Calculated properties

Task: estimate the PBEsol result for CdHgS2 (Cm) (remark: doubtful: the gap is so narrow that the bands may be inverted).
Answer: effective mass of electrons 0.04 m0

Q: What does PBEsol give for LuYB₄C₄ (#83)?
A: The formation energy is -0.47 eV atom⁻¹.

Q: What does LDA give for SnSi3 (P-4m2) (remark: without LO-TO splitting)?
A: The highest Γ-point phonon frequency is 460 1/cm.

Q: What does PBE+D3(BJ) give for ordered W₀.₅Mo₀.₅S₂ (#187) (-1% uniaxial strain along [11-20])?
A: The V/N is 17.2 Å^3/atom.